Calculated properties

formula	symmetry	case	theory	result
kesterite Ag$_{2}$ZnSnTe$_{4}$	-	-	AMSET without the carriers' screening of phonons (r2SCAN's bands fitted to HSE06's, with spin-orbit coupling)	AMSET-predicted Seebeck coefficient α at 600 K for 10¹⁹ cm⁻³ electron doping -178 uV/K; intrinsic electron–polar-phonon scattering rate at 600 K 25.4 per ps; polar optical phonon (POP) fraction of intrinsic electron scattering at 600 K 89 %
Sc$_{4}$SeS$_{5}$	Cm	temperature: 600, bands: hse06, carriers: electrons, doping: 19	AMSET without the carriers' screening of phonons (r2SCAN's bands fitted to HSE06's, with spin-orbit coupling)	AMSET-predicted Seebeck coefficient α at 600 K for 10¹⁹ cm⁻³ electron doping -372 uV/K; n-type PF_max at 600 K calculated with AMSET 10.7 μW/(cm K²); maximum n-type power factor along the best axis at 600 K (AMSET) 12.9 μW/(cm K²); thermoelectric power factor (PF) anisotropy ratio, best/worst axis, with electron doping optimised for the best axis (AMSET, T = 600 K) 1.4; peak n-type ZT at 600 K with an assumed lattice thermal conductivity 0.44
In$_{2}$Te$_{2}$S	Cc	temperature: 600, bands: hse06, carriers: electrons, doping: 19	AMSET without the carriers' screening of phonons (r2SCAN's bands fitted to HSE06's, with spin-orbit coupling)	AMSET-predicted Seebeck coefficient α at 600 K for 10¹⁹ cm⁻³ electron doping -196 uV/K; n-type PF_max at 600 K calculated with AMSET 5.5 μW/(cm K²); maximum n-type power factor along the best axis at 600 K (AMSET) 13.2 μW/(cm K²); thermoelectric power factor (PF) anisotropy ratio, best/worst axis, with electron doping optimised for the best axis (AMSET, T = 600 K) 2.5; peak n-type ZT at 600 K with an assumed lattice thermal conductivity 0.20
PbCuAsO$_{4}$	P2/c	temperature: 600, bands: hse06, carriers: electrons, doping: 19	AMSET without the carriers' screening of phonons (r2SCAN's bands fitted to HSE06's, with spin-orbit coupling)	AMSET-predicted Seebeck coefficient α at 600 K for 10¹⁹ cm⁻³ electron doping -369 uV/K; n-type PF_max at 600 K calculated with AMSET 2.5 μW/(cm K²); maximum n-type power factor along the best axis at 600 K (AMSET) 3.1 μW/(cm K²); thermoelectric power factor (PF) anisotropy ratio, best/worst axis, with electron doping optimised for the best axis (AMSET, T = 600 K) 1.5; peak n-type ZT at 600 K with an assumed lattice thermal conductivity 0.12
wurtz-stannite Ag$_{2}$CdGeS$_{4}$	-	temperature: 600, bands: hse06, carriers: electrons, doping: 19	AMSET without the carriers' screening of phonons (r2SCAN's bands fitted to HSE06's, with spin-orbit coupling)	AMSET-predicted Seebeck coefficient α at 600 K for 10¹⁹ cm⁻³ electron doping -190 uV/K; n-type PF_max at 600 K calculated with AMSET 3.8 μW/(cm K²); maximum n-type power factor along the best axis at 600 K (AMSET) 4.1 μW/(cm K²); thermoelectric power factor (PF) anisotropy ratio, best/worst axis, with electron doping optimised for the best axis (AMSET, T = 600 K) 1.1; peak n-type ZT at 600 K with an assumed lattice thermal conductivity 0.20
chalcopyrite CuGaTe$_{2}$	I$\bar{4}$2d	-	AMSET without the carriers' screening of phonons (r2SCAN's bands fitted to HSE06's, with spin-orbit coupling)	AMSET-predicted Seebeck coefficient α at 600 K for 10¹⁹ cm⁻³ electron doping -239 uV/K; intrinsic electron–polar-phonon scattering rate at 600 K 21.1 per ps
Ga$_{2}$SiS	I$\bar{4}$2d	-	AMSET without the carriers' screening of phonons (r2SCAN's bands fitted to HSE06's, with spin-orbit coupling)	AMSET-predicted Seebeck coefficient α at 600 K for 10¹⁹ cm⁻³ electron doping -420 uV/K; intrinsic electron–polar-phonon scattering rate at 600 K 48.4 per ps; polar optical phonon (POP) fraction of intrinsic electron scattering at 600 K 83 %
orthorhombic AgInS$_{2}$	-	temperature: 600, bands: hse06, carriers: electrons, doping: 19	AMSET without the carriers' screening of phonons (r2SCAN's bands fitted to HSE06's, with spin-orbit coupling)	AMSET-predicted Seebeck coefficient α at 600 K for 10¹⁹ cm⁻³ electron doping -176 uV/K; n-type PF_max at 600 K calculated with AMSET 4.1 μW/(cm K²); maximum n-type power factor along the best axis at 600 K (AMSET) 4.5 μW/(cm K²); thermoelectric power factor (PF) anisotropy ratio, best/worst axis, with electron doping optimised for the best axis (AMSET, T = 600 K) 1.2; peak n-type ZT at 600 K with an assumed lattice thermal conductivity 0.21